{"formula": "Ta2NbRu3", "sg": "P4/mmm", "case": "neutral Ta vacancy, 24-atom cell", "xc": "PW91", "remark": "doubtful: the average over energy may be far from the value at the Fermi level itself, and can even change the other way", "density of states within about 0.4 eV of the Fermi level [states/eV per atom]": 0.750}
{"formula": "TiNbAl6", "sg": "C2/m", "case": "Ga incorporated on the Al sublattice (next to 8 Al, 1 Nb and 3 Ti), 1 in 18", "xc": "PW91", "density of states within about 0.4 eV of the Fermi level [states/eV per atom]": 0.324}
{"formula": "cubic titanium dihydride", "case": "Mn incorporated on the Ti sublattice, 1 in 8", "xc": "PBEsol", "density of states within about 0.4 eV of the Fermi level [states/eV per atom]": 0.406, "spin polarisation near the Fermi level [%]": -18.61, "net spin moment of the cell [μB]": 2.401, "largest spin moment on one atom [μB]": 2.317}
{"formula": "WMoN2", "sg": "P3m1", "case": "neutral vacancy on the N sublattice (site 2 of 4), 32-atom cell", "xc": "PBE", "density of states within about 0.4 eV of the Fermi level [states/eV per atom]": 0.403}
{"formula": "Hf3AlN", "sg": "Cmcm", "case": "C incorporated on the N sublattice, 1 in 6", "xc": "PBEsol", "density of states within about 0.4 eV of the Fermi level [states/eV per atom]": 0.511}
{"formula": "Si4Ge3Sn", "sg": "P3m1", "xc": "vdW-DF-cx", "density of states within about 0.4 eV of the Fermi level [states/eV per atom]": 0.077}
{"formula": "TiRuO4", "sg": "Cmmm", "case": "Ta incorporated on the Ti sublattice, 1 in 4", "xc": "r2SCAN", "density of states within about 0.4 eV of the Fermi level [states/eV per atom]": 0.347, "spin polarisation near the Fermi level [%]": -79.04, "net spin moment of the cell [μB]": 6.975, "largest spin moment on one atom [μB]": 1.052}
{"formula": "Pt6ZnAl", "sg": "P4/mmm", "xc": "PBEsol", "density of states within about 0.4 eV of the Fermi level [states/eV per atom]": 0.681}
{"formula": "Ti3Co2NiSi3", "sg": "Amm2", "case": "Mg substituting for Ti (15-fold site), 1 in 12", "xc": "PBE", "density of states within about 0.4 eV of the Fermi level [states/eV per atom]": 0.736}
{"formula": "Fe4Co3Pd", "sg": "Im-3m", "case": "neutral vacancy on the Co sublattice, 32-atom cell", "xc": "LDA", "remark": "doubtful", "density of states within about 0.4 eV of the Fermi level [states/eV per atom]": 0.961, "spin polarisation near the Fermi level [%]": -65.72}
{"formula": "Fe2Co3Ni3", "sg": "Fmmm", "case": "Al incorporated on the Ni sublattice (next to 6 Co, 4 Fe and 2 Ni), 8.33% Al", "xc": "PBEsol", "density of states within about 0.4 eV of the Fermi level [states/eV per atom]": 0.916, "spin polarisation near the Fermi level [%]": -43.61, "net spin moment of the cell [μB]": 45.58, "largest spin moment on one atom [μB]": 2.642}
{"formula": "Pd3Ru2PtSi3", "sg": "Amm2", "xc": "vdW-DF-C09", "density of states within about 0.4 eV of the Fermi level [states/eV per atom]": 0.588}
{"formula": "Ir3NiPt2Cu3", "sg": "P31m", "xc": "PBEsol", "density of states within about 0.4 eV of the Fermi level [states/eV per atom]": 1.185, "spin polarisation near the Fermi level [%]": -2.91, "largest spin moment on one atom [μB]": 0.272}
{"formula": "Al3GaSe4", "sg": "I-42m", "xc": "LDA", "density of states within about 0.4 eV of the Fermi level [states/eV per atom]": 0.080}
{"formula": "SiSn", "sg": "P3m1", "case": "Mg incorporated on the Si sublattice (site 1 of 6), 5.56% Mg", "xc": "r2SCAN", "density of states within about 0.4 eV of the Fermi level [states/eV per atom]": 0.200}
{"formula": "Hf2CSn MAX phase", "case": "In incorporated on the Sn sublattice, 1 in 8", "xc": "PBEsol", "density of states within about 0.4 eV of the Fermi level [states/eV per atom]": 0.332}